* amorphous HfO2 with 6.7 OH/nm², reaction O-H* + HfCp(NMe2)3 → O-Hf(C5H5)(NMe2)2* + HNMe2 (HfCp(NMe2)3 = (cyclopentadienyl)tris(dimethylamido)hafnium) at a full inhibitor layer of 1,2,4-triazole (bound by triazole + OH* → C2H2N3* + H2O; 4.2 per nm²), less one molecule per cell,, 1.19 nm² supercell: r²SCAN+rVV10 (remark: not checked against measurements; a surface atom is drawn up, over an unknown barrier; from a constrained structure, not a true saddle; one patch of a glass that a learned potential made; the top may be a constrained point on the way into the layer) transition-state energy (relative to the separated reactants) 0.24 eV, shift of the transition-state energy by the inhibitor (inhibited less uninhibited surface, each at its best site) 1.97 eV
* hydroxylated monoclinic ZrO2(-111), with 4.5 bridging OH per nm², carrying the product of O-H* + MoCp2H2 → O-MoH2(C5H5)* + CpH, H2 adsorbed, 1.33 nm² cell: optB88-vdW//r²SCAN+rVV10 (remark: not checked against measurements) molecular adsorption energy (negative if bound) -0.15 eV
* bare W(110) surface, reaction HfCp(NMe2)3 → C11H22HfN3* + H* (by C-H scission; HfCp(NMe2)3 = (cyclopentadienyl)tris(dimethylamido)hafnium) at a full inhibitor layer of 1-octanethiol (bound by OctSH → C8H17S* + ½ H2; 6.1 per nm²), less one molecule per cell,, 1.48 nm² supercell: optB88-vdW//r²SCAN+rVV10 (remark: not checked against measurements; from a constrained structure, not a true saddle) transition-state energy (relative to the separated reactants) 4.35 eV, activation barrier (from the adsorbed state) 5.16 eV, shift of the transition-state energy by the inhibitor (inhibited less uninhibited surface, each at its best site) 6.87 eV
* W native oxide, modeled as a-WO3 with 4.1 OH/nm², reaction O-[C6H11]* + Ru(EtCp)2 → O-Ru(EtCp)* + [C6H11]EtCp (Ru(EtCp)2 = bis(ethylcyclopentadienyl)ruthenium) at a full inhibitor layer of 3-hexyne (bound by hexyne + H* → C6H11*; 2.7 per nm²), less one molecule per cell,, 1.46 nm² slab cell, gas phase at 10 Pa: transition-state theory on HSE06-D3(BJ)//r²SCAN+rVV10 (remark: not checked against measurements; from a constrained structure, not a true saddle; one patch of a glass that a learned potential made; the final products' energy is unknown; with estimated vibrations) log10 of the net rate per site in s⁻¹, ignoring competing reactions (150 °C) -57.4, log10 of the net rate per site in s⁻¹, ignoring competing reactions (250 °C) -46.6, log10 of the net rate per site in s⁻¹, ignoring competing reactions (350 °C) -39.3
* clean Mo(110) against amorphous Al2O3 bearing 7.2 F/nm², initial uptake of bis(ethylbenzene)molybdenum with no inhibitor, 10 Pa precursor partial pressure: transition-state theory on r²SCAN+rVV10 (no better than guessing on published processes) (remark: this method missed its lab check on sticking probabilities; first steps on ideal surfaces, not a film's selectivity; one patch of a glass that a learned potential made; the slab has a lower form; this approach missed its lab check on selectivity; uptake on Mo(110) may be too high; uptake on fluorinated Al2O3 is rough) log10 of the uptake rate on Mo(110) over that on fluorinated Al2O3 (150 °C) 19.7, log10 of the uptake rate on Mo(110) over that on fluorinated Al2O3 (250 °C) 16.1, log10 of the uptake rate on Mo(110) over that on fluorinated Al2O3 (350 °C) 14.1
* amorphous Al2O3 with 7.2 OH/nm², reaction O-H* + MoO2(acac)2 → O-MoO2(acac)* + Hacac (MoO2(acac)2 = bis(acetylacetonato)dioxomolybdenum) at a full inhibitor layer of acetylacetone (enol) (bound by Hacac + OH* → C5H7O2* + H2O; 3.6 per nm²), less one molecule per cell,, 1.11 nm² slab cell, gas phase at 10 Pa: transition-state theory on r²SCAN+rVV10 (remark: not checked against measurements; from a constrained structure, not a true saddle; one patch of a glass that a learned potential made; the inhibitors move aside, over an unknown barrier; the slab has a lower form; the top may be a constrained point on the way into the layer; with estimated vibrations) log10 of the reverse rate constant in s⁻¹ (250 °C) 6.8, log10 of the reaction probability per collision (250 °C) -9.3
* bare Ru(10-10) surface, reaction Hf(NMe2)4 → C8H23HfN4* + H* (by C-H scission; Hf(NMe2)4 = tetrakis(dimethylamido)hafnium), 0.92 nm² slab cell, gas phase at 10 Pa: transition-state theory on optB88-vdW//r²SCAN+rVV10 (remark: r2SCAN+rVV10 missed its lab check on sticking probabilities; crowded by its periodic images; its electronic state is in doubt; r2SCAN+rVV10's magnetism here may be an artefact) Arrhenius activation energy of the reaction from the adsorbed state (250 °C) 0.24 eV, log10 of the rate constant of the reaction from the adsorbed state in s⁻¹ (250 °C) 10.6, log10 of the reverse rate constant in s⁻¹ (250 °C) 5.8, log10 of the reaction probability per collision (250 °C) 0.0
* pristine TiN(100), tetrakis(tert-butoxo)hafnium adsorbed, 1.78 nm² supercell: transition-state theory on rev-vdW-DF2//r²SCAN+rVV10 (remark: not checked against measurements) Arrhenius activation energy of molecular desorption (250 °C) 2.87 eV, log10 of the rate constant of molecular desorption in s⁻¹ (150 °C) -8.9, log10 of the rate constant of molecular desorption in s⁻¹ (250 °C) -2.3, log10 of the rate constant of molecular desorption in s⁻¹ (350 °C) 2.1, log10 of the rate constant of molecular desorption in s⁻¹ (450 °C) 5.3
* Si(100)-(2×1) surface with one NH2 and one H per dimer and all NH2 groups aligned on one side of the row, reaction N-H* + RuO4 → N-RuO3(OH)*, 1.18 nm² supercell: rev-vdW-DF2//r²SCAN+rVV10 (remark: not checked against measurements) reaction energy (from the separated reactants to the adsorbed products) 0.23 eV
* bare C54-TiSi2(001), reaction Hf(NMe2)4 → C8H23HfN4* + H* (by C-H scission; Hf(NMe2)4 = tetrakis(dimethylamido)hafnium) at a full inhibitor layer of butanal (bound by butanal → C4H7O* + H*; 3.8 per nm²), 1.57 nm² cell, gas at 10 Pa: transition-state theory on rev-vdW-DF2//r²SCAN+rVV10 (remark: not checked against measurements; an unconfirmed saddle; the inhibitors move aside, over an unknown barrier; the slab has a lower form; with estimated vibrations) Arrhenius activation energy of the reaction from the adsorbed state (250 °C) 0.87 eV, log10 of the rate constant of the reaction from the adsorbed state in s⁻¹ (250 °C) -0.4, log10 of the reaction probability per collision (250 °C) -12.6
* amorphous SiO2 with 4.1 OH/nm², reaction [C10H22Si]H* + RuO4 → [C10H22Si]ORuO2(OH)* at a full inhibitor layer of (dimethylamino)dimethyl(octyl)silane (bound by SiMe2(nOct)(NMe2) + H* → SiC10H23* + C2H7N; 2.8 per nm²), less one molecule per cell,, 1.45 nm² supercell: r²SCAN+rVV10 (remark: one patch of a glass that a learned potential made; the reference layer relaxed to a lower form; the slab has a lower form) Bader charge of the reacting C atom at the transition state -0.09 e, Bader charge of the reacting H atom at the transition state 0.37 e
* Cu2O(100) with 5.6 bridging OH per nm² (a model of copper's native oxide), carrying the product of O-H* + Mo(MeCp)(CO)2(NO) → O-Mo(CO)2(NO)* + MeCpH, reaction Mo(CO)2(NO)* + H2 → Mo(CO)(NO)(H2)* + CO, 1.43 nm² supercell: optB88-vdW//r²SCAN+rVV10 (remark: not checked against measurements; the reference surface relaxed to a lower form; the surface rearranged as it relaxed) reaction energy (from the separated reactants to the adsorbed products) 1.12 eV, reaction energy (from the separated reactants to the separated products) 1.38 eV, desorption energy of the gaseous product 0.26 eV
* disordered RuO2 layer on Ru(0001), with 3.8 OH per nm² (a model of ruthenium's native oxide), reaction Ru(EtCp)2 → C14H17Ru* + H* (by C-H scission, on the surface's metal atoms; Ru(EtCp)2 = bis(ethylcyclopentadienyl)ruthenium) at a full inhibitor layer of (dimethylamino)trimethylsilane (bound by SiMe3(NMe2) + H* → SiC3H9* + C2H7N; 2.5 per nm²), less one molecule per cell,, 1.57 nm² cell, gas at 10 Pa: transition-state theory on r²SCAN+rVV10 (remark: not checked against measurements; from a constrained structure, not a true saddle; one patch of a glass that a learned potential made; other bonds change too; the product can fall back, so it assumes a further step that takes 1 s; with estimated vibrations) log10 of the net rate per site in s⁻¹, ignoring competing reactions (150 °C) -9.8, log10 of the net rate per site in s⁻¹, ignoring competing reactions (250 °C) -10.7, log10 of the net rate per site in s⁻¹, ignoring competing reactions (350 °C) -11.3
* H-Ge(100) (2×1, singly terminated dimer atoms) relative to a-SiO2 at a surface OH coverage of 4.1 nm⁻², initial uptake of SiCl4 with no inhibitor, 10 Pa precursor partial pressure: transition-state theory on ωB97M-V//r²SCAN+rVV10 (no better than guessing on published processes) (remark: r2SCAN+rVV10 missed its lab check on sticking probabilities; first steps on ideal surfaces, not a film's selectivity; one patch of a glass that a learned potential made; the limits are for a further step that takes 1 s or no time; the reference surface relaxed to a lower form; the slab has a lower form; this approach missed its lab check on selectivity) lower limit of log10 of the uptake rate on H-terminated Ge over that on SiO2 (400 °C) -7.0, lower limit of log10 of the uptake rate on H-terminated Ge over that on SiO2 (500 °C) -5.9, lower limit of log10 of the uptake rate on H-terminated Ge over that on SiO2 (600 °C) -5.1, upper limit of log10 of the uptake rate on H-terminated Ge over that on SiO2 (400 °C) -4.5, upper limit of log10 of the uptake rate on H-terminated Ge over that on SiO2 (500 °C) -3.8, upper limit of log10 of the uptake rate on H-terminated Ge over that on SiO2 (600 °C) -3.2
* bare Mo(110), reaction [C6H6N]* + MoF6 → F* + [C6H6N]MoF5* at a full inhibitor layer of aniline (bound by aniline → C6H6N* + ½ H2; 2.6 per nm²), 1.54 nm² cell, gas at 10 Pa: transition-state theory on optB88-vdW//r²SCAN+rVV10 (remark: not checked against measurements; each molecule is taken to wait as the bound ion; the adsorbed precursor is ionized, so this holds only at about one per cell; with estimated vibrations) log10 of the rate constant of the reaction from the adsorbed state in s⁻¹ (400 °C) 6.2
* bare Cu(111), reaction Si(OH)(OtBu)3 → C12H27O4Si* + H* (by O-H scission; Si(OH)(OtBu)3 = tris(tert-butoxy)(hydroxy)silane) at a full inhibitor layer of butanethiol (bound by BuSH → C4H9S* + ½ H2; 6.1 per nm²), 1.48 nm² cell, gas at 10 Pa: transition-state theory on r²SCAN+rVV10 (remark: not checked against measurements; a structure isn't fully relaxed; a surface atom is drawn up, over an unknown barrier; an inhibitor lifts off the surface, over an unknown barrier; from a constrained structure, not a true saddle; includes a rearrangement of the surface; with estimated vibrations) Arrhenius activation energy of the reaction from the adsorbed state (250 °C) 4.72 eV, log10 of the prefactor of the reaction from the adsorbed state in s⁻¹ (250 °C) 14.1, log10 of the rate constant of the reaction from the adsorbed state in s⁻¹ (250 °C) -31.4, log10 of the reaction probability per collision (250 °C) -46.6